First-principles data

Calculations on CaTaN2 (No. 166) with hybrid DFT (HSE06) yield a density of states N(E) averaged over approximately E_F ± 0.2 eV of 0.255 states/eV per atom and an average electron speed at the Fermi level of 7.156 10⁵ m/s.